HSE06@PBE gives wurtzite AlN [No. 186] (+0.5% biaxial strain parallel to (0001)) a computed direct gap E_g,dir of 5.429 eV. As measured, unstrained AlN (hexagonal, P63mc) has a band gap of 5.9 eV (293 K).